First-principles data

monoclinic ordered Mg₀.₅Cd₀.₂₅Zn₀.₂₅O (Pm) was studied in DFT (PBE), where its electron effective mass m* equals 0.25 m0.
Within DFT (PBE), tetragonal ScNbO₄ (I4̄m2) (remark: doubtful) is found to have an electron effective mass m* of 0.48 m0.
Within DFT (PBEsol), tetragonal SnTi₃S₈ (P4̄) (cell parameters taken from SnTi₃Se₈) is found to have an electron effective mass m* of 2.78 m0.
monoclinic YLuSi₂O₇ (C2/m) was studied in DFT (PBE), where its electron effective mass m* equals 0.49 m0.
Within revPBE+D3, orthorhombic ordered Cd₀.₇₅Hg₀.₂₅S₀.₂₅Te₀.₇₅ (Ima2) is found to have an electron effective mass m* of 0.07 m0.
Within PBEsol+U, a two-dimensional (2D) nanosheet of GeTiO₃ (remark: doubtful) is found to have an electron effective mass m* of 6.94 m0.
brookite TiO₂ (under uniaxial strain of +3% in the [010] direction, other dimensions fixed) was studied in DFT (PBE), where its electron effective mass m* equals 1.51 m0. As measured, unstrained TiO2 (anatase, I41/amd) has an electron mass of 1 m_e (smallest effective mass, slightly oxygen-deficient).
monoclinic ordered Zr₀.₅Ti₀.₅O₂ (P2₁/m) (at 15 GPa) was studied in DFT (PBEsol), where its electron effective mass m* equals 1.73 m0.
Within DFT (PBEsol), monoclinic GaScO₃ (C2/m) (cell parameters taken from GaAlO₃) is found to have an electron effective mass m* of 0.49 m0.
rhombohedral ordered Mg₀.₂Zn₀.₈O (R3̄m) (sheared by +3.38% between the [0001] and [112̄0] axes) was studied in DFT (PBE), where its electron effective mass m* equals 0.20 m0.
Within DFT (PBEsol), trigonal Ga₄Al₂PAs₅ (P3m1) is found to have an electron effective mass m* of 0.12 m0.
tetragonal PbGeTi₂O₆ (P4/mmm) (at 5 GPa) was studied in DFT (PBEsol) (remark: doubtful), where its electron effective mass m* equals 0.62 m0.
Within DFT (PBEsol), Mg4CdZnAs4 (Pm) (-0.5% biaxial strain in the (100) plane) (remark: doubtful: the k-points may have missed a band edge, or a crossing of bands) is found to have an electron effective mass m* of 0.06 m0.
Within r2SCAN meta-GGA, orthorhombic CaCdZn₂O₄ (Amm2) (+3% (010) biaxial strain, out-of-plane dimension fixed) is found to have an electron effective mass m* of 0.23 m0.
LaOI (P4/nmm) was studied in revPBE, where its electron effective mass m* equals 0.86 m0.
theta-Al₂O₃ (under uniaxial strain of +2% in the [001] direction, other dimensions fixed) was studied in DFT (PBE), where its electron effective mass m* equals 0.37 m0.